Computed values

When In3Al2As2Sb3 [Cm] (+2% biaxial strain in the (001) plane) is calculated with PET-OMAD-S (machine-learned potential), the energy difference ΔE with respect to the unstrained lattice is 5.520 meV atom⁻¹ and the average in-plane stress (tensile positive) is 1.477 GPa.
When MgY2Se4 [No. 5] is calculated with r²SCAN, the atomic volume is 33.3 Å3/atom.
We ran GGA-PBEsol on Cu2CoSnS4 [No. 42] (-1% uniaxial deformation along [010]) and found that its net magnetization is 0.00 μ_B/atom.
When LiInGeSe4 [No. 82] is calculated with MS2, the effective mass of electrons is 0.23 m0.